First-principles data

With DFT (PBEsol), we obtain for Ta$_5$Ge$_3$ (space group I4/mcm) (ε$_{biax}$ = +0.5% in the (001) plane) a density of states within about 0.4 eV of the Fermi level of 0.383 states/eV per atom.
With optB86b-vdW, we obtain for PtFe (space group R$\bar{3}$m) (ε$_{biax}$ = -3% in the (0001) plane) (remark: not the ground state) a density of states within about 0.4 eV of the Fermi level of 1.222 states/eV per atom and a largest spin moment on one atom of 2.228 μB. As measured, unstrained PtFe (chemically ordered) has an ordered moment of 2.8 μB (for Fe, neutron diffraction).
Calculations on La$_3$FeAl$_2$O$_9$ (space group P4/mmm) (biaxially strained by -3.6% in the (001) plane, cell otherwise fixed) with DFT (PBEsol) yield a density of states within about 0.4 eV of the Fermi level of 0.149 states/eV per atom, a spin polarisation near the Fermi level of -48.37 %, a largest spin moment on one atom of 1.837 μB, an energy relative to the unstrained cell of 49.94 meV/atom and a mean in-plane stress, positive in tension of -22.41 GPa.
With DFT (PBEsol), we obtain for niobium diantimonide (NbSb$_2$) (space group C2/m) a density of states within about 0.4 eV of the Fermi level of 0.252 states/eV per atom.
Calculations on W$_5$MoN$_6$ (space group Pmm2) (applied [010]–[001] shear of +2.25%) with PW91 yield a density of states within about 0.4 eV of the Fermi level of 0.469 states/eV per atom.
With DFT (PBEsol), we obtain for MnFePt (space group Cm) a density of states within about 0.4 eV of the Fermi level of 1.230 states/eV per atom and a largest spin moment on one atom of 2.528 μB.
Calculations on RuWO$_5$ (space group P4/nmm) with vdW-DF-C09 yield a density of states within about 0.4 eV of the Fermi level of 0.350 states/eV per atom, a spin polarisation near the Fermi level of -3.80 % and a largest spin moment on one atom of 0.058 μB.
Calculations on Ti8Si5Ge3 (space group Cm) (at 8 GPa) with revTPSS yield a density of states within about 0.4 eV of the Fermi level of 0.523 states/eV per atom.